| Compound | Space group | Case | Theory | Result |
|---|---|---|---|---|
| NaAc2FeSe6 | Fm-3m | - | DFT-r2SCAN | unit-cell parameter a 10.01 Å; mass density 6.661 g/cc; mean distance to the closest neighbouring atom 2.643 Å |
| rhombohedral Y₂CoWO₆ | R-3, no. 148 | ferromagnetic order | DFT-r2SCAN | unit-cell parameter a 5.684 Å; unit-cell parameter c 12.43 Å; mass density 7.399 g/cc; mean distance to the closest neighbouring atom 2.038 Å |